{"compound": "isolated W adatom on Cu(111) covered with 0.25 ML of I", "method": "PBEsol", "remark": "the same calculation in r2SCAN+rVV10 missed its lab check on metal adatoms; a lower site was missed; the adatom is only metastable, as it can enter the surface; the adatom is metastable, as it's lower once it enters or rearranges the surface; functionals disagree on its spin; the added element's arrangement is assumed", "atomic adsorption energy with respect to the isolated atom (negative means binding) [eV]": -5.250}
{"compound": "Ti2N", "space_group": "P42/mnm", "system": "vanadium interstitial", "method": "r2SCAN", "remark": "not checked against measurements", "E_sol(V) vs. bulk V [eV]": 4.73}